{"compound": "β-ZrF₄ (100) surface", "system": "ligand transfer F* + HCl → Cl* + HF, which hands Cl to a top Zr atom (originally bonded to 6 F), periodic surface cell, 1.54 nm² in area", "method": "r2SCAN+rVV10", "Cl-Zr distance of the newly formed bond in the product [angstrom]": 2.32}